According to r2SCAN with HSE06 band edges, V3Pt on ZnO(0001) (remark: this method failed its lab check) has an electron injection barrier of -0.96 eV and a hole injection barrier of 3.46 eV.
At the HSE06 + SOC level, the Al0.125Ga0.875As–GaAs0.875Sb0.125 heterointerface, coherently strained to (001)-oriented GaAs0.875Sb0.125 shows an E_c(GaAs0.875Sb0.125) - E_c(Al0.125Ga0.875As) of -0.112 eV, an E_v(Al0.125Ga0.875As) - E_v(GaAs0.875Sb0.125) of -0.200 eV, a calculated bandgap of Al0.125Ga0.875As of 1.305 eV and a calculated bandgap of GaAs0.875Sb0.125 of 0.993 eV.
According to r²SCAN, P_Ge substitutional impurity at the NiGe(010)∥Ge(001) interface (1.55×10¹⁴ per cm²) (remark: a lone dopant may differ; an idealized interface; this method failed its lab check) has a total energy with the impurity replacing Ge in the interior of Ge minus that with it at the main interface site of 1.28 eV, a relative energy (Ge site in the 7th atomic layer of Ge vs. main interface site) of 1.11 eV, an E(Ge site, 3rd atomic layer of Ge) − E(main interface site) of 0.73 eV, an energy on the substitutional site in the first atomic layer of Ge relative to the main interface site of 0.63 eV, an energy difference ΔE for Ge-site substitution in the first NiGe atomic layer, measured from the main interface site of 0.25 eV and a relative energy (Ge site in the 2nd atomic layer of NiGe vs. main interface site) of 0.00 eV.
According to r2SCAN+rVV10, cubic Nb(110) covered by cubic CaF2(110) (remark: this method missed its lab check) has an out-of-plane ε_∞ of the film of 2.21.
According to r2SCAN+rVV10, cubic MgCu2(111) covered by cubic CoSi2(111) has a work of separation of 2.97 J/m2, a shortest interfacial contact distance of 2.23 Å and a contact potential difference Φ(CoSi2) − Φ(MgCu2) of 0.73 eV.
At the r2SCAN+rVV10 level, rhombohedral TlSbTe2(10-14) covered by tetragonal Ga2AsP(112) [zincblende (110)] shows a work of separation of 0.41 J/m2, a shortest interfacial contact distance of 2.63 Å and an interfacial dipole energy of 0.65 eV.
At the r2SCAN+rVV10 level, a Ta(110)/rutile-structured IrO2(110) stack (remark: this method failed its lab check) shows a work of separation of 5.04 J/m2, a work of adhesion (limited to the metal's work of cohesion) of 5.04 J/m2 and an equilibrium wetting angle θ_eq of 40 °.
At the HSE06 + SOC level, Al0.875Ga0.125As/Ge on Ge(110) (remark: this method failed a lab check: barrier for electrons) shows an E_c(Ge) - E_c(Al0.875Ga0.125As) of -0.075 eV.
According to r2SCAN+rVV10 with HSE06 band edges, a cubic Rh(111)/orthorhombic SiB3(110) stack (remark: this method failed a lab check: a barrier's change between two metals on one substrate) has an electron injection barrier of 0.90 eV and a hole injection barrier of 1.29 eV.
According to dielectric-dependent PBE0, amorphous Hf0.6Zr0.4O2 on GaN (remark: a learned potential made the glass) has a calculated electronic band gap of the insulating layer of 5.797 eV.
At the r2SCAN with HSE06 band edges level, MoSi2 on InAlP2(110) (remark: this method failed a lab check: a barrier's change between two contacts on one III–V crystal; this method failed a lab check: a barrier's change between two nitrides or other such compounds on Si or Ge) shows an electron injection barrier of 1.00 eV and a hole injection barrier of 1.23 eV.
According to r2SCAN+rVV10 with HSE06 band edges, Co(0001) on SiC(11−20) (4H structure) has an electron injection barrier of 1.56 eV. Measurements on Co on SiC (6H) find a Schottky barrier for electrons of 1.39 eV (300 K, n-type, linear fit in T, C-V).
At the HSE06 + SOC level, Al0.8125Ga0.1875As0.75Sb0.25/In0.5Ga0.5As on InP(110) shows an E_c(In0.5Ga0.5As) - E_c(Al0.8125Ga0.1875As0.75Sb0.25) of -0.873 eV, an E_v(Al0.8125Ga0.1875As0.75Sb0.25) - E_v(In0.5Ga0.5As) of -0.076 eV, a calculated bandgap of Al0.8125Ga0.1875As0.75Sb0.25 of 1.592 eV and a calculated bandgap of In0.5Ga0.5As of 0.644 eV.
According to r2SCAN+rVV10 with HSE06 band edges, Pn-3m SiC2N4(100) on Fm-3m MgO(100) has an E_v(SiC2N4) - E_v(MgO) of 0.81 eV and an E_c(SiC2N4) - E_c(MgO) of -0.32 eV.
According to r²SCAN, Rh2Sn on InGaP2(001) has an interfacial energy σ of 0.24 J/m2.
According to r2SCAN+rVV10 with HSE06 band edges, a cubic ScPt(110)/rhombohedral GaBO3(10-11) stack (remark: this method failed a lab check: a barrier's change between two metals on one substrate) has an electron injection barrier of 0.76 eV and a hole injection barrier of 5.55 eV.
At the r²SCAN level, RuGa on AlN(0001) shows an interfacial energy σ of 2.37 J/m2.
According to r²SCAN, ScCo on GaN(0001) has an interfacial energy σ of 0.85 J/m2.
According to r2SCAN+rVV10, I4/mmm TiAl3(112) on C2/m Al2O3(100) (remark: this method failed a lab check: work of separation) has a work of separation of 0.54 J/m2.
According to r2SCAN+rVV10, cubic Pt(111) covered by monoclinic Ta2O5(100) (remark: an idealized interface; this method failed its lab check) has a relaxed-ion inverse interface capacitance of -1.5 m²/F and an extra SiO₂-equivalent thickness with electronic and lattice screening of -0.5 Å.
According to r2SCAN+rVV10, monolayer MoS2 on Td-WTe2 has an unrelaxed work of adhesion of 0.273 J/m2, an out-of-plane spacing between the 2D layer and the electrode of 3.421 Å, a WF of the contact of 4.549 eV and a vacuum-level shift ΔE_vac upon sheet adsorption of 0.149 eV.
According to r2SCAN with HSE06 band edges, amorphous Al2O3 covered by largely disordered La3Hf, with 4.5 O/nm² at the interface (remark: a learned potential made the glass; doubtful) has a hole injection barrier of 5.366 eV.
At the r2SCAN+rVV10 level, cubic LiCl(100) covered by hexagonal La(0001) shows a shortest interfacial contact distance of 3.07 Å and an interfacial dipole energy of 1.73 eV.
According to r2SCAN+rVV10, single-layer WSe2 covered by cubic SrF2(110) (remark: this method missed its lab check) has an out-of-plane ε_∞ of the film of 2.18.
According to r2SCAN+rVV10, tetragonal Sr3SiO5(110) covered by trigonal SiTe2(0001) (remark: this method failed a lab check: work of separation) has a work of separation of 0.47 J/m2.
At the r2SCAN+rVV10 level, tetragonal NbO2(100) covered by hexagonal WSe2(0001) shows a shortest interfacial contact distance of 3.09 Å and an interfacial dipole energy of 0.48 eV.
At the HSE06 + SOC level, the In0.625Al0.375As–In0.6875Al0.3125As0.625P0.375 heterointerface, coherently strained to (110)-oriented InP shows an E_c(In0.6875Al0.3125As0.625P0.375) - E_c(In0.625Al0.375As) of 0.034 eV, an E_v(In0.625Al0.375As) - E_v(In0.6875Al0.3125As0.625P0.375) of 0.154 eV, a calculated bandgap of In0.625Al0.375As of 1.162 eV and a calculated bandgap of In0.6875Al0.3125As0.625P0.375 of 1.349 eV.
According to r²SCAN, crystalline MoZr on amorphous HfO2 with 7 O/nm² between them (remark: a learned potential made the glass; this method failed its lab check) has an effective work function of 3.366 eV.
At the r2SCAN with HSE06 band edges level, Hf2Ga on AlN(10-10) (remark: this method failed its lab check) shows an electron injection barrier of 2.54 eV and a hole injection barrier of 3.07 eV.
At the r2SCAN with HSE06 band edges level, amorphous Al2O3 covered by NbOs (remark: a learned potential made the glass; doubtful) shows a hole injection barrier of 4.049 eV.
According to r2SCAN+rVV10, P63/mmc NiAs(10-10) on P42/mnm V8N(100) has a work of separation of 3.95 J/m2, a shortest interfacial contact distance of 2.41 Å and a contact potential difference Φ(NiAs) − Φ(V8N) of 0.21 eV.
According to r2SCAN+rVV10, Fd-3m TiW(100) [bcc (100)] on P63/mmc Pm(0001) has a work of separation of 2.70 J/m2, a shortest interfacial contact distance of 2.92 Å and a contact potential difference Φ(TiW) − Φ(Pm) of 0.63 eV.